First-principles data

crystal  space group  case  method  remark  result  experiment
calcium strontium orthosilicate  #63  -  LDA  doubtful: it includes the strain energy of another functional's geometry  formation energy -3.25 eV/atom  -
Al2Ir3Mn  #164  -  PBEsol  -  magnetic moment 0.67 μB/atom  -
GaRu4Sc5  #123  -  vdW-DF2  doubtful  density of states within about 0.2 eV of the Fermi level 0.658 states/eV per atom  -
fcc Fe  Fm-3m  -1% uniaxial strain along [110]  r2SCAN  -  density of states within about 0.2 eV of the Fermi level 0.805 states/eV per atom; mean Fermi velocity 4.546 10⁵ m/s; spin polarisation near the Fermi level -66.85 %; largest spin moment on one atom 2.840 μB; energy relative to the unstrained cell -15.73 meV/atom; uniaxial stress, positive in tension 7.617 GPa  unstrained Fe (fcc, Fm-3m): ordered moment 0.7 μB (for Fe, metastable fcc phase)
TaLaN2O  #154  -  HSE06  -  onset of strong absorption (10 per μm) 2.804 eV; reflectance at 589 nm 24.10 %; refractive index at 589 nm 2.929; extinction coefficient at 589 nm 0.000; refractive index at 193 nm 2.411; extinction coefficient at 193 nm 1.563  -
Al2CoMn  #123  -  PBEsol  -  density of states within about 0.2 eV of the Fermi level 0.663 states/eV per atom; mean Fermi velocity 3.019 10⁵ m/s; spin polarisation near the Fermi level -64.60 %; largest spin moment on one atom 1.590 μB; magnetocrystalline anisotropy (positive for an easy axis) -0.062 meV/atom; magnetocrystalline anisotropy per volume (positive for an easy axis) -0.838 MJ/m³  -
Al6Eu2CaGe6  #162  -  PBEsol  -  magnetic moment 0.91 μB/atom  -
SnSc3N2  #194  -  HSE06  -  lowest optical phonon at the zone centre (negative if imaginary) 61.86 cm⁻¹  -
BZO  #140  +4.5% shear, axes [110] and [001]  PBEsol  -  energy relative to the unstrained cell 7.744 meV/atom; shear stress 3.880 GPa  -
Mo2Lu2C3  #12  under biaxial strain of -1.5% in the (001) plane  PBEsol  -  volume 13.4 Å³/atom  -
VMnCoNi  Pmmm  -  PBEsol  doubtful  bulk modulus 224 GPa  -
ZrHgCu2S2Te2  #5  uniaxial [001] strain of -2.25%  revPBE0  -  calculated smallest direct gap 1.872 eV  -